## Mg7Ba6 in No. 166
r2SCAN results
largest atomic moment: 0.18 μB
magnetisation: 0.00 T
size of the spin polarisation at Fermi level: 0.00 %
lead of parallel spins over the best other order: -11 meV per magnetic atom

## ScIn in P4/mmm
r2SCAN+rVV10 results
largest atomic moment: 0.39 μB
magnetisation: 0.00 T
size of the spin polarisation at Fermi level: 0.00 %
lead of parallel spins over the best other order: -49.2 meV per magnetic atom

## GaCr3C2 in No. 194
r2SCAN results
largest atomic moment: 1.85 μB
magnetisation: 0.41 T
size of the spin polarisation at Fermi level: 13 %
lead of parallel spins over the best other order: -36 meV per magnetic atom

## Fe7Ga3 in C2/m
r2SCAN results
largest atomic moment: 2.72 μB
magnetisation: 1.67 T
size of the spin polarisation at Fermi level: 20 %
lead of parallel spins over the best other order: 46 meV per magnetic atom